amorphous Al2O3 between Mo(110) electrodes with 6.2 more O per nm², Mo atom (bonded to 1 O at 2.21 Å, 9 Mo at 2.59 to 3.25 Å and 1 Al at 2.75 Å; bonded to the added Al; in the electrode's outer plane) at Al on Mo's site (1.0 Å outside the electrode's outer plane) in a stack by PBEsol ΔSCF on r2SCAN geometries (remark: atoms' shifts narrowly missed their lab check; one small model of the interface; the stack has a lower, rebuilt form) => Mo 3d core-level shift relative to the same atom in the defect-free structure -0.24 eV, ΔEB^initial(Mo 3d) vs. the same atom without the defect -0.21 eV, final-state term of ΔEB(Mo 3d) relative to the same atom in the defect-free model -0.03 eV
amorphous HfO2/monolayer MoS2 stack, Mo atom (bonded to 5 S at 2.38 to 2.39 Å and 1 Cl at 2.45 Å; bonded to the added Cl; 3.1 Å into the monolayer MoS2 from the other interface) at Cl on S's site with added H (charge +2; 0.6 Å into the monolayer MoS2 from the interface) in a stack by HSE06 ΔSCF on HSE06+D3(BJ) geometries (remark: atoms' shifts narrowly missed their lab check; one small model of the interface) => Mo 3d core-level shift from the average line within undefected single-layer MoS2 0.59 eV